HSEsol gives BaGeS2 in Pm a calculated band gap of 1.56 eV.
LDA predicts that SrNiSiN in P4/nmm has a calculated band gap of 0.00 eV.